Calculated properties

rVV10 run on CH₃N₃O₂Se (#2) (remark: without LO-TO splitting) finished: highest Γ-point phonon frequency = 3096 cm⁻¹